r2SCAN+rVV10 predicts that La6SbP3S2 (C2/m) has a quadrupole coupling size (S) of 0.683 MHz and a highest NQR line (S) of 0.389 MHz.

r2SCAN meta-GGA predicts that BaSb(PO4)2 (P-3) has a quadrupole coupling size (Sb) of 33.9 MHz, a highest NQR line (Sb) of 10.2 MHz, a field gradient Vzz (P) of -2.53 ×10²¹ V/m² and a field gradient's asymmetry (P) of 0.00.

r2SCAN meta-GGA gives Sc4Co2IrCu (R-3m) a quadrupole coupling size (Cu) of 4.26 MHz and a highest NQR line (Cu) of 2.16 MHz.

r2SCAN meta-GGA gives HfTiZn6 (P4/mmm) a quadrupole coupling size (Ti) of 4.59 MHz and a highest NQR line (Ti) of 0.983 MHz.

r2SCAN meta-GGA predicts that MgHfAs2 (R-3m) has a quadrupole coupling size (Hf) of 329 MHz, a highest NQR line (Hf) of 70.4 MHz, a field gradient Vzz (As) of -0.62 ×10²¹ V/m², a field gradient's asymmetry (As) of 0.00, a quadrupole coupling size (As) of 4.68 MHz and a highest NQR line (As) of 2.34 MHz.

r2SCAN meta-GGA gives Tl3Mg2ZnF9 (P-3m1) a quadrupole coupling size (Zn) of 0.295 MHz and a highest NQR line (Zn) of 0.089 MHz.

r2SCAN+rVV10 gives La6GeSb2S3 (C2/m) a quadrupole coupling size (Sb) of 26.8 MHz and a highest NQR line (Sb) of 7.50 MHz.

r2SCAN meta-GGA gives RbAu(SO4)2 (P-1) a quadrupole coupling size (S) of 9.24 MHz and a highest NQR line (S) of 5.09 MHz.

r2SCAN meta-GGA predicts that La2CoRhN (P4/mmm) has a quadrupole coupling size (N) of 0.403 MHz and a highest NQR line (N) of 0.302 MHz.

r2SCAN+rVV10 predicts that Ca2LaMgN (P4/mmm) has a quadrupole coupling size (La) of 185 MHz, a highest NQR line (La) of 39.7 MHz, a field gradient Vzz (Mg) of 0.63 ×10²¹ V/m², a field gradient's asymmetry (Mg) of 0.00, a quadrupole coupling size (Mg) of 3.03 MHz and a highest NQR line (Mg) of 0.908 MHz.

r2SCAN+U gives BaSm2NiO5 (Immm) a quadrupole coupling size (Ni) of 49.1 MHz and a highest NQR line (Ni) of 24.5 MHz.

r2SCAN meta-GGA gives Ca2MgPt7P3 (I-4m2) a quadrupole coupling size (Mg) of 0.475 MHz and a highest NQR line (Mg) of 0.142 MHz.